Calculated properties

* Hf$_5$S$_8$ (#166), S-site Br (3-fold site), site fraction 1/16: MS-PBEl (remark: doubtful: it includes the strain energy of another functional's geometry) ΔE$_{sub}$ 0.83 eV
* In$_3$Sc$_9$O$_2$ (#164), O-site S, site fraction 1/4: HSE06 hybrid DFT ΔE$_{sub}$ 2.51 eV
* In$_3$ScS$_6$ (#11), Sc-site Y, site fraction 1/4: optPBE-vdW (remark: doubtful: it includes the strain energy of another functional's geometry) ΔE$_{sub}$ -0.95 eV
* GaMnGe (#129), Mn-site Sc, site fraction 1/8: r2SCAN meta-GGA (remark: doubtful: it includes the strain energy of another functional's geometry) ΔE$_{sub}$ -0.65 eV